Computed values

| formula | space group | system | method | remark | result |
|---|---|---|---|---|---|
| K3Au3Sb2 | R-3m | - | PBEsol | doubtful: it includes the strain energy of another functional's geometry | ΔHf -0.40 eV atom⁻¹ |
| Al3Pd4Ge | R3, No. 146 | - | PW91 | - | density of states within about 0.4 eV of the Fermi energy 0.206 states/eV per atom |
| Ni3Fe2 | C2/m, No. 12 | (100) facet, thickness t = 10.6 Å | LDA | - | magnetic moment 1.40 Bohr magnetons per atom |
| orthorhombic ScLaO3 | Pnma, No. 62 | point defect Ti_Sc, with 12.5% titanium | PBE+U | - | net spin magnetic moment per cell 1 μ_B; largest on-site spin moment 0.825 μ_B |
| BiBaLi | P-62m, No. 189 | - | PET-OMat-S+D3(BJ) (machine-learned potential) | - | ΔHf -0.79 eV atom⁻¹ |
| Al4GaP5 | Cm, No. 8 | point defect As_P (site 3 of 5), 1/15 substitution | PBEsol | - | length of lattice vector a 6.711 Å; lattice parameter b 3.875 Å; c 15.96 Å; mean distance between the dopant and its 4 nearest neighbours 2.432 Å; ΔV_atom/V_atom 0.760 % |
| Li5PCl2 | P2/m | - | rev-vdW-DF2 | - | calculated electronic band gap 1.53 eV |
| Pb5AlS2Se2Te2 | Cm, No. 8 | dopants far apart | r2SCAN | doubtful | pair interaction energy E_int (negative values indicate attraction) 0.226 eV |